Simulation summary

* orthorhombic lead(II) oxide in #31, +0.8% biaxial strain in the (010) plane: DFT-LDA (remark: doubtful) total energy per atom referenced to zero strain 1.122 meV/atom, ⟨σ∥⟩ (tension positive) 1.219 GPa
* trigonal B2NP in #164, at 3 GPa: DFT-LDA density of states N(E) averaged over approximately EF ± 0.2 eV 0.096 states/eV per atom
* rhombohedral CrNbCN in #160, +4.5% shear strain between [11-20] and [1-100]: GGA-PBE net magnetic moment μ 0.5 μB/atom
* rhombohedral GaSbSe2Te in #160: PBE+D3(BJ) (remark: without LO-TO splitting) highest optical phonon frequency at Γ 205 1/cm
* hexagonal LiMg2 in #194, +2% uniaxial strain along [0001]: GGA-PBE mean transverse strain ε_trans -0.118 %
* Hf3Zr2N5 in R-3m, +2% uniaxial strain along [1-100]: PET-OMAD-S (machine-learned potential) total energy per atom referenced to zero strain 4.297 meV/atom, uniaxial stress (+ tensile, − compressive) 5.805 GPa
* LiInF4 in R-3m: PET-MAD-S 1.6+D3(BJ) (machine-learned potential) (remark: without LO-TO splitting) highest optical phonon frequency at Γ 513 1/cm
* W3Pt in Cmmm, at 4.5 GPa: EAM (force field) (remark: doubtful: it relaxed to a cell whose proportions differ from the given one's by over 8%) V/N 16 Å³/atom
* hexagonal RbMgBO3 in #194: GGA-PBEsol density ρ 4.036 g/cm^3, avg. NN distance rNN 1.746 Å, lattice parameter along the a axis 5.325 Å, cell length c 5.648 Å, average distance from the Rb site to its 8 nearest neighbors 2.705 Å
* trigonal Pb2GeSn in #156, at 2 GPa: GGA-PBE density of states N(E) averaged over approximately EF ± 0.2 eV 0.389 states/eV per atom
* orthorhombic CdSn2ZnO4 in #44: MACE-MPA-0+D3(BJ) (machine-learned potential) E_f -1.3 eV atom⁻¹
* trigonal In3B3P5As in #156, -2% uniaxial strain along [0001]: GGA-PBE V/N 19 Å³/atom